r2SCAN-D4/SMD//B3LYP-D4 gives the aqueous cleavage of the Ti-O bond of Ti(OH)3-OTi(OH)3 (a cluster model of TiO2) by NH2OH (by its O) (3 further explicit waters, etchant at 1 mol/L, direct path with no adduct) (remark: this method missed its lab check; rough, as its top isn't a saddle; a lower path may exist; the metal has fewer neighbors than in many solids, so may react far more easily than its film; the metal may hold too few waters; ωB97M-V's barriers on metals are below measured ones; forms with a further bridge, which can be much lower, were left out) a free energy of activation ΔG_act (25 °C, max. rise from reactants or any prior minimum, even off-path) of 39.6 kJ/mol and a log10 k (Eyring, per bond, k in s⁻¹, 25 °C, 1 M etchant) of 5.8.
r2SCAN-D4/SMD//B3LYP-D4 gives the aqueous cleavage of the Ti-O bond of TiF3-OTi(OH)3 (a cluster model of TiO2) by acid hydrolysis with H3O⁺ (3 further explicit waters, etchant at 1 mol/L, hydrolysis) (remark: this method missed its lab check; probably too high, as the hydronium must stay beside the bond; the metal has fewer neighbors than in many solids, so may react far more easily than its film; the metal may hold too few waters; ωB97M-V's barriers on metals are below measured ones; forms with a further bridge, which can be much lower, were left out) a maximum Gibbs energy rise from the reactants or any minimum to a later transition state at 25 °C of 54.4 kJ/mol and a log10 k (Eyring, per bond, k in s⁻¹, 25 °C, 1 M etchant) of 3.3.
ωB97M-V/C-PCM//B3LYP-D4 gives the aqueous cleavage of the Si-Si bond of SiH2(SiH3)-SiH3 (a cluster model of silicon) by two HF (3 further explicit waters, etchant at 1 mol/L, its parts already together, direct path with no adduct) (remark: this method missed its lab check) a maximum Gibbs energy rise from the reactants or any minimum to a later transition state at 25 °C of 133.9 kJ/mol and a log10(k_Eyring/s⁻¹) per bond at 25 °C with 1 mol/L pre-associated etchant of -10.7.
ωB97M-V/C-PCM//B3LYP-D4 gives aqueous Ge-Te scission with H3PO4 as the etching species (GeH2(OH)-TeGeH3 cluster for GeTe) (3 more waters included explicitly, 1 mol dm⁻³ etchant, proceeds directly with no adduct) (remark: this method missed its lab check; the vibrations don't confirm a saddle) a maximum Gibbs energy rise from the reactants or any minimum to a later transition state at 25 °C of 79.8 kJ/mol and a log10 k (Eyring, per bond, k in s⁻¹, 25 °C, 1 M etchant) of -1.2.
ωB97M-V/SMD//B3LYP-D4 predicts that the breaking of the Si-N bond of the SiN_x model cluster Si(NH2)2(OH)-NH2 by the HF/H3O⁺ pair in water (associative mechanism, 3 additional explicit waters, preformed etchant complex at 1 mol/L) (remark: this method missed its lab check; another path, with a much lower barrier, may be taken instead; ωB97M-V's Si-N barriers are far below those from measured etch rates) has a maximum Gibbs energy rise from the reactants or any minimum to a later transition state at 25 °C of 47.8 kJ/mol and a log10(k_Eyring/s⁻¹) per bond at 25 °C with 1 mol/L pre-associated etchant of 4.4.
ωB97M-V/SMD//B3LYP-D4 predicts that aqueous Zr-O scission with OH⁻ as the etching species (Zr(OH)3-OZr(OH)3 cluster for ZrO2) (hydrolysis in 1 M etchant with 3 extra explicit solvent waters) (remark: this method missed its lab check; the metal has fewer neighbors than in many solids, so may react far more easily than its film; the metal may hold too few waters; ωB97M-V's barriers on metals are below measured ones; forms with a further bridge, which can be much lower, were left out) has a maximum Gibbs energy rise from the reactants or any minimum to a later transition state at 25 °C of 49.3 kJ/mol and a log10 k (Eyring, per bond, k in s⁻¹, 25 °C, 1 M etchant) of 4.2.
r2SCAN-D4/SMD//B3LYP-D4 predicts that the aqueous cleavage of the Ga-O bond of [Ga(OH)3-OSi(OH)3]⁻ (a cluster model of a silicate of Ga) by HF with H3O⁺ (3 further explicit waters, etchant at 1 mol/L, its parts already together, a path on which the metal first binds the new group) (remark: this method missed its lab check; the metal has fewer neighbors than in many solids, so may react far more easily than its film; the metal may hold too few waters; ωB97M-V's barriers on metals are below measured ones; forms with a further bridge, which can be much lower, were left out) has a maximum Gibbs energy rise from the reactants or any minimum to a later transition state at 25 °C of 25.9 kJ/mol and a log10(k_Eyring/s⁻¹) per bond at 25 °C with 1 mol/L pre-associated etchant of 8.3.
PBE0-D3(BJ)/SMD//B3LYP-D4 gives the rupture of the Si–N linkage of Si(NH2)3-N(SiH3)2, a molecular model of silicon nitride, by F⁻ together with NH4⁺ in aqueous medium (3 additional explicit water molecules, 1 M preassociated etchant, alternative associative pathway, not the lowest path found) (remark: this method missed its lab check; ωB97M-V's Si-N barriers are far below those from measured etch rates) a maximum Gibbs energy rise from the reactants or any minimum to a later transition state at 25 °C of 83.0 kJ/mol.
LC-ωPBE-D3(BJ)/SMD//B3LYP-D4 gives the aqueous cleavage of the Si-O bond of Si(C2H5)(OH)2-OSiH3 (a cluster model of a low-k film or a silane's monolayer) by acid hydrolysis with H3O⁺ (3 further explicit waters, etchant at 1 mol/L, associative path) (remark: this method missed its lab check; probably too high, as the hydronium must stay beside the bond) a maximum Gibbs energy rise from the reactants or any minimum to a later transition state at 25 °C of 92.5 kJ/mol and a log10 k (Eyring, per bond, k in s⁻¹, 25 °C, 1 M etchant) of -3.4.
PBE0-D3(BJ)/SMD//B3LYP-D4 gives the aqueous cleavage of the Si-N bond of Si(NHSiH3)2(NH2)-NH2 (a cluster model of silicon nitride) by HF with H3O⁺ (3 further explicit waters, etchant at 1 mol/L, its parts already together, associative path) (remark: this method missed its lab check; rough, as its top isn't a saddle; ωB97M-V's Si-N barriers are far below those from measured etch rates) a maximum Gibbs energy rise from the reactants or any minimum to a later transition state at 25 °C of 43.3 kJ/mol and a log10(k_Eyring/s⁻¹) per bond at 25 °C with 1 mol/L pre-associated etchant of 5.2.
LC-ωPBE-D3(BJ)/SMD//B3LYP-D4 gives wet-chemical oxidation of the Ge–Ge bond in the germanium model Ge(OH)3-GeH3 with aqueous H2O2 as the oxidant (with 3 extra water molecules treated explicitly, 1 mol L⁻¹ etchant, oxidation via a multistep mechanism) (remark: this method missed its lab check; ωB97M-V's barriers for Ge and SiGe are far above those from measured etch rates) a maximum Gibbs energy rise from the reactants or any minimum to a later transition state at 25 °C of 147.6 kJ/mol and a log10 k (Eyring, per bond, k in s⁻¹, 25 °C, 1 M etchant) of -13.1.
LC-ωPBE-D3(BJ)/SMD//B3LYP-D4 predicts that the Si-Si cleavage step of SiGe etching by aqueous HF (modeled with the SiH2(OH)-Si(SiH3)(GeH3)2 cluster) (explicit solvation by 3 further H2O, 1 mol dm⁻³ etchant, by an associative mechanism) (remark: this method missed its lab check) has a maximum Gibbs energy rise from the reactants or any minimum to a later transition state at 25 °C of 85.8 kJ/mol and a log10 k (Eyring, per bond, k in s⁻¹, 25 °C, 1 M etchant) of -2.2.
ωB97M-V/C-PCM//B3LYP-D4 gives the aqueous cleavage of the Si-Si bond of Si(OH)3-SiH3 (a cluster model of silicon) by HF (4 further explicit waters, etchant at 1 mol/L, an alternative to the lowest path found, associative path) (remark: this method missed its lab check) a maximum Gibbs energy rise from the reactants or any minimum to a later transition state at 25 °C of 76.4 kJ/mol.
DLPNO-CCSD(T)/CBS//B3LYP-D4 plus ωB97M-V/SMD solvation gives HF2⁻-induced Si–C bond scission in Si(OH)2F–CH3 (low-k OSG cluster model) in aqueous solution (3 more waters included explicitly, 1 mol dm⁻³ etchant, proceeds directly with no adduct) (remark: this method missed its lab check) a maximum Gibbs energy rise from the reactants or any minimum to a later transition state at 25 °C of 149.2 kJ/mol and a log10 k (Eyring, per bond, k in s⁻¹, 25 °C, 1 M etchant) of -13.3.
PBE0-D3(BJ)/SMD//B3LYP-D4 gives the cleavage of the Si–Si bond in the Si cluster model SiH2(OH)-Si(SiH3)3 by aqueous HF2⁻ (explicit solvation by 3 further H2O, 1 mol dm⁻³ etchant, by an associative mechanism) (remark: this method missed its lab check) a maximum Gibbs energy rise from the reactants or any minimum to a later transition state at 25 °C of 50.7 kJ/mol and a log10 k (Eyring, per bond, k in s⁻¹, 25 °C, 1 M etchant) of 3.9.
LC-ωPBE-D3(BJ)/SMD//B3LYP-D4 gives Ge-Ge bond oxidation by HO2⁻ in water (Ge cluster model GeH(OH)2-GeH3) (with 3 extra water molecules treated explicitly, 1 mol L⁻¹ etchant, oxidation via a multistep mechanism) (remark: this method missed its lab check; ωB97M-V's barriers for Ge and SiGe are far above those from measured etch rates) a maximum Gibbs energy rise from the reactants or any minimum to a later transition state at 25 °C of 112.2 kJ/mol and a log10 k (Eyring, per bond, k in s⁻¹, 25 °C, 1 M etchant) of -6.9.
ωB97M-V/SMD//B3LYP-D4 predicts that HF2⁻-mediated cleavage of the Si-O bond of SiH3-OH in water (explicit solvation by 3 further H2O, 1 mol dm⁻³ etchant, by an associative mechanism) (remark: this method missed its lab check) has a maximum Gibbs energy rise from the reactants or any minimum to a later transition state at 25 °C of 57.3 kJ/mol, a log10 k (Eyring, per bond, k in s⁻¹, 25 °C, 1 M etchant) of 2.8 and a log_10 of the per-bond second-order Eyring rate constant (M⁻¹ s⁻¹) at 25 °C in the dilute limit of 2.8.
DLPNO-CCSD(T)/CBS//B3LYP-D4 plus ωB97M-V/SMD solvation gives the aqueous cleavage of the Si-B bond of SiH2(OH)-BH3⁻ (a cluster model of boron-doped silicon) by water (3 further explicit waters, in pure water, an alternative to the lowest path found, direct path with no adduct) (remark: this method missed its lab check) a maximum Gibbs energy rise from the reactants or any minimum to a later transition state at 25 °C of 151.5 kJ/mol.
r2SCAN-D4/SMD//B3LYP-D4 gives the aqueous cleavage of the Si-Si bond of SiH-Si under the dimer of a nine-atom cage cut from Si(100) and capped with H (a cluster model of silicon) by F⁻ (3 more waters included explicitly, 1 mol dm⁻³ etchant, proceeds directly with no adduct) (remark: this method missed its lab check) a maximum Gibbs energy rise from the reactants or any minimum to a later transition state at 25 °C of 106.0 kJ/mol and a log10 k (Eyring, per bond, k in s⁻¹, 25 °C, 1 M etchant) of -5.8.
LC-ωPBE-D3(BJ)/SMD//B3LYP-D4 predicts that the reaction in which H3PO4 in water splits the Si–N bond of Si(OH)-NH at one vertex of a Si4(NH)6 cage mimicking silicon nitride (all other vertices bearing H) (explicit solvation by 3 further H2O, 1 mol dm⁻³ etchant, by an associative mechanism) (remark: this method missed its lab check; ωB97M-V's Si-N barriers are far below those from measured etch rates) has a maximum Gibbs energy rise from the reactants or any minimum to a later transition state at 25 °C of 17.9 kJ/mol and a log10 k (Eyring, per bond, k in s⁻¹, 25 °C, 1 M etchant) of 9.7.
ωB97M-V/SMD//B3LYP-D4 predicts that the SiH3-SiH3/HF2⁻ etch reaction (silicon cluster model, Si-Si bond breaking, aqueous) (explicit solvation by 3 further H2O, 1 mol dm⁻³ etchant, by an associative mechanism) (remark: this method missed its lab check) has a maximum Gibbs energy rise from the reactants or any minimum to a later transition state at 25 °C of 88.8 kJ/mol, a log10 k (Eyring, per bond, k in s⁻¹, 25 °C, 1 M etchant) of -2.8 and a log_10 of the per-bond second-order Eyring rate constant (M⁻¹ s⁻¹) at 25 °C in the dilute limit of -2.8.
PBE0-D3(BJ)/SMD//B3LYP-D4 predicts that aqueous W-O scission with OH⁻ as the etching species (WO2(OH)-OWO2OH cluster for WO3) (hydrolysis in 1 M etchant with 2 extra explicit solvent waters) (remark: this method missed its lab check; the metal has fewer neighbors than in many solids, so may react far more easily than its film; the metal may hold too few waters; ωB97M-V's barriers on metals are below measured ones; forms with a further bridge, which can be much lower, were left out) has a maximum Gibbs energy rise from the reactants or any minimum to a later transition state at 25 °C of 23.2 kJ/mol and a log10 k (Eyring, per bond, k in s⁻¹, 25 °C, 1 M etchant) of 8.7.
ωB97M-V/C-PCM//B3LYP-D4 gives Si–O hydrolysis (cluster: Si(OSiH3)2Cl-OSiH3, model for: SiO2, reagent and solvent: water) (model with 3 extra explicit waters, reacting associatively in pure water) (remark: this method missed its lab check) a maximum Gibbs energy rise from the reactants or any minimum to a later transition state at 25 °C of 74.5 kJ/mol and a log10 of the per-bond transition state theory rate in s⁻¹ at 25 °C in pure H2O of -0.3.
r2SCAN-D4/SMD//B3LYP-D4 gives hydrolysis of the Si–N bond in the silicon nitride cluster model Si(OH)3-NH2 by water in aqueous solution (model with 3 extra explicit waters, reacting associatively in pure water) (remark: this method missed its lab check; ωB97M-V's Si-N barriers are far below those from measured etch rates) a maximum Gibbs energy rise from the reactants or any minimum to a later transition state at 25 °C of 35.9 kJ/mol and a log10 of the per-bond transition state theory rate in s⁻¹ at 25 °C in pure H2O of 6.5.
PBE0-D3(BJ)/SMD//B3LYP-D4 predicts that aqueous Ge-Si scission with HF2⁻ as the etching species (Ge(GeH3)2(OH)-SiH3 cluster for SiGe) (3 more waters included explicitly, 1 mol dm⁻³ etchant, proceeds directly with no adduct) (remark: this method missed its lab check; ωB97M-V's barriers for Ge and SiGe are far above those from measured etch rates) has a maximum Gibbs energy rise from the reactants or any minimum to a later transition state at 25 °C of 145.0 kJ/mol and a log10 k (Eyring, per bond, k in s⁻¹, 25 °C, 1 M etchant) of -12.6.
ωB97M-V/SMD//B3LYP-D4 predicts that the cleavage of the Si–Si bond in the Si cluster model Si(OH)3-SiH3 by aqueous HF2⁻ (explicit solvation by 6 further H2O, 1 mol dm⁻³ etchant, by an associative mechanism) (remark: this method missed its lab check) has a maximum Gibbs energy rise from the reactants or any minimum to a later transition state at 25 °C of 63.4 kJ/mol, a log10 k (Eyring, per bond, k in s⁻¹, 25 °C, 1 M etchant) of 1.7 and a log_10 of the per-bond second-order Eyring rate constant (M⁻¹ s⁻¹) at 25 °C in the dilute limit of 1.7.
PBE0-D3(BJ)/SMD//B3LYP-D4 gives the aqueous cleavage of the Si-O bond of Si(OSi(OH)3)(OH)2-OSi(OH)3 (a cluster model of SiO2) by HF with H3O⁺ (3 further explicit waters, etchant at 1 mol/L, its parts already together, associative path) (remark: this method missed its lab check) a maximum Gibbs energy rise from the reactants or any minimum to a later transition state at 25 °C of 54.0 kJ/mol and a log10(k_Eyring/s⁻¹) per bond at 25 °C with 1 mol/L pre-associated etchant of 3.3.
ωB97M-V/C-PCM//B3LYP-D4 predicts that the aqueous cleavage of the Si-N bond of Si(NH2)3-NHSi(NH2)3 (a cluster model of silicon nitride) by OH⁻ (3 further explicit waters, etchant at 1 mol/L, associative path) (remark: this method missed its lab check; ωB97M-V's Si-N barriers are far below those from measured etch rates) has a maximum Gibbs energy rise from the reactants or any minimum to a later transition state at 25 °C of 87.5 kJ/mol and a log10 k (Eyring, per bond, k in s⁻¹, 25 °C, 1 M etchant) of -2.5.
LC-ωPBE-D3(BJ)/SMD//B3LYP-D4 gives the bond-breaking attack of aqueous OH⁻ on the Si–Cl bond of a Si(OSiH3)2(OH)-Cl cluster modeling a residual Cl impurity in SiO2 (3 more waters included explicitly, 1 mol dm⁻³ etchant, proceeds directly with no adduct) (remark: this method missed its lab check) a maximum Gibbs energy rise from the reactants or any minimum to a later transition state at 25 °C of 53.0 kJ/mol and a log10 k (Eyring, per bond, k in s⁻¹, 25 °C, 1 M etchant) of 3.5.
ωB97M-V/C-PCM//B3LYP-D4 gives the aqueous cleavage of the Si-O bond of Si(OSi(OH)3)2F-OSi(OH)3 (a cluster model of SiO2) by F⁻ (explicit solvation by 3 further H2O, 1 mol dm⁻³ etchant, by an associative mechanism) (remark: this method missed its lab check) a maximum Gibbs energy rise from the reactants or any minimum to a later transition state at 25 °C of 72.4 kJ/mol and a log10 k (Eyring, per bond, k in s⁻¹, 25 °C, 1 M etchant) of 0.1.
ωB97M-V/C-PCM//B3LYP-D4 predicts that the splitting of the Ge–H bond in GeH(GeH3)F–H (a cluster mimicking Ge) on reaction with HF under aqueous conditions (explicit solvation by 3 further H2O, 1 mol dm⁻³ etchant, by an associative mechanism) (remark: this method missed its lab check; ωB97M-V's barriers for Ge and SiGe are far above those from measured etch rates) has a maximum Gibbs energy rise from the reactants or any minimum to a later transition state at 25 °C of 134.7 kJ/mol and a log10 k (Eyring, per bond, k in s⁻¹, 25 °C, 1 M etchant) of -10.8.
ωB97M-V/SMD//B3LYP-D4 gives aqueous Ge-O scission with HF as the etching species (GeCl(OH)2-OGeH3 cluster for GeO2) (explicit solvation by 3 further H2O, 1 mol dm⁻³ etchant, by an associative mechanism) (remark: this method missed its lab check) a maximum Gibbs energy rise from the reactants or any minimum to a later transition state at 25 °C of 32.4 kJ/mol, a log10 k (Eyring, per bond, k in s⁻¹, 25 °C, 1 M etchant) of 7.1 and a log_10 of the per-bond second-order Eyring rate constant (M⁻¹ s⁻¹) at 25 °C in the dilute limit of 7.1.